DFT results

Crystal; Symmetry; System; expt.; Functional; Remark; Result
Mn2SiO4; I-42d; (111) surface; -; r²SCAN; -; specific surface energy 1.23 J/m²
LiCdBi; Pnma, orthorhombic; start: HSE06; -; G0W0@HSE06 with spin-orbit coupling; -; "energy margin of the class assignment at the G0W0 level 0.46 eV; E_inv (G0W0, negative for inverted bands) -0.46 eV; lasting inversion energy from one-shot GW -0.46 eV"
IrSi2; Fm-3m; -; -; r²SCAN; -; E_f -0.53 eV per atom
KLiTl3Lu3Cd3ZnMn2S13; P3m1, trigonal; -; -; r²SCAN; -; net magnetization 0.00 μ_B/atom
CaMgGe2; C2/m, monoclinic; -; -; r²SCAN; -; E_f -0.48 eV per atom
La3ScGe3; Cc, monoclinic; -; -; r²SCAN; the magnetic order is undecided; net magnetization 0.07 μ_B/atom
SiAs2Se7; P-1; -; -; r²SCAN+rVV10; -; E_f -0.20 eV per atom
SrAg3GaSe4; P1, triclinic; -; -; r²SCAN; -; mean atomic volume 25.3 Å³/atom
La2CuIn3; P6/mmm, hexagonal; temperature: melting, phases: both; -; ab initio molecular dynamics (r²SCAN, at a learned potential's melting point); -; AIMD crystal volume at the calculated melting temperature 28.10 Å³/atom
orthorhombic CrN; Pmmn, orthorhombic; -; CrN (cubic, Fm-3m): density = 6.14 g/cm³ (theoretical density); GGA-PBEsol; -; "calculated density 6.55 g cm⁻³; signed distance to the hull of all other phases (positive above) 137 meV/atom; total DOS at the Fermi energy 0.27 per eV per atom"
Ti3Mn3N; Fd-3m; -; -; GGA-PBEsol; -; calculated energy band gap 0.00 eV
LiCaAs; Pnma, orthorhombic; -; -; r²SCAN+rVV10; -; bulk modulus B 47 GPa
CrRuTe3; P-31c, trigonal; -; -; r²SCAN+rVV10; -; "highest magnetic moment on any atom 3.14 μ_B; saturation magnetic polarisation J_s 0.00 T; spin polarization ratio at the Fermi energy (absolute value) 0.00 %; min(E_non-FM) − E_FM -18 meV per magnetic atom"
CuGa2VN4; P222_1, orthorhombic; -; -; r²SCAN; -; mean atomic volume 11.1 Å³/atom
LiCo2Ga; I4/mmm, tetragonal; -; -; r²SCAN; -; "shear modulus μ 68 GPa; tensile modulus 172 GPa"
MgMn22B6; Fm-3m; -; -; r²SCAN; -; "calculated density 6.67 g cm⁻³; E_coh per atom 3.93 eV per atom; total DOS at the Fermi energy 0.53 per eV per atom"